DFT results

According to r2SCAN+U shifted to the HSE06 gap, MgMn4Si8O22 in P-1, No. 2 has a computed E_onset − Eg of 0.08 eV, a direct absorption onset at α = 10 μm⁻¹ of 1.63 eV, an α at 589 nm (direct transitions only) of 0.00 per μm and an ideal solar cell efficiency η (thickness L = 0.5 μm, direct absorption) of 14.3 %.

At the r2SCAN level, YRu2Si2 in I4/mmm, No. 139 shows an Y-site Vzz of -9.42 ×10²¹ V/m², an electric field gradient asymmetry η at the yttrium nucleus of 0.00, a Ru-site Vzz of 6.22 ×10²¹ V/m², an electric field gradient asymmetry η at the ruthenium nucleus of 0.00, a magnitude of e²qQ/h at the Ru site of 69.2 MHz and a highest NQR transition frequency for Ru of 20.8 MHz.

At the r2SCAN level, Ca3Ag7Al2 in R-3m, No. 166 shows a distance between the nearest silver and aluminum atoms of 2.67 Å, a nearest-neighbour Ag–Ag distance of 2.83 Å, a distance between the nearest calcium and silver atoms of 3.29 Å and a distance between the nearest calcium and aluminum atoms of 3.29 Å.

According to r2SCAN, HfIn2 in Cmcm has a N(EF) with SOC of 0.58 per eV per atom.

At the r2SCAN+U level, Ni2Te3O8 in C2/c, No. 15 shows a second-order elastic constant C46 of -4.6 GPa.

At the r2SCAN level, Li2(BH4)(NH2) in R-3 shows a second-order elastic constant C15 of -0.8 GPa.

At the r2SCAN level, LaTaO4 in P2/c, No. 13 shows a modulus of rigidity of 63.0 GPa, an elastic modulus (E) of 165 GPa, a negative ratio of transverse to axial strain of 0.31, a volumetric mass density of 7.69 g/cc, a bulk modulus (K) of 142 GPa and an AU of 0.36.

According to r2SCAN, CaZn2(O2)(PO4)2 in Pbcn, No. 60 has a formation energy of -2.1 eV/atom.

At the r2SCAN level, ScVPt6 in P4/mmm, No. 123 shows a K0 of 236 GPa.

At the r2SCAN level, LaYRhPt in Amm2, No. 38 shows a K0 of 95 GPa.

At the r2SCAN+rVV10 level, NiTeSe in P3m1, No. 156 shows a real part of the relative permittivity at 633 nm of -11 and an imaginary dielectric function ε2(633 nm) of 27.

At the r2SCAN+rVV10 level, C10H12N4OS in P-1 shows a formation energy of -0.1 eV/atom.

At the r2SCAN+U level, CoMoO3(SeO3)·H2O in P-1 shows a modulus of rigidity of 33.0 GPa, an elastic modulus (E) of 83.7 GPa, a negative ratio of transverse to axial strain of 0.27, a volumetric mass density of 4.26 g/cc, a bulk modulus (K) of 53.4 GPa and an AU of 1.1.

At the r2SCAN+U shifted to the HSE06 gap level, Mn3Ti3Te2O16 in Cm, No. 8 shows an index of refraction at 589 nm for light polarized 20° from the c-axis of 2.12, a refractive index at 589 nm in a direction 22° from the a axis of 2.23 and a refractive index at 589 nm in a direction 5° from the b axis of 2.34.

According to r2SCAN+U, SmTiO3 in Pnma has an onset of opposite-spin states below the top of the valence band of 3.12 eV and a spin splitting between the conduction band edges of 0.51 eV.

At the r2SCAN+U level, Ba2AgNi3F12 in C2/m shows a mean Bader atomic volume of silver of 15.6 Å³, a mean Bader atomic volume of barium of 26.2 Å³, a mean Bader atomic volume of nickel of 8.7 Å³ and a mean Bader atomic volume of fluorine of 13.4 Å³.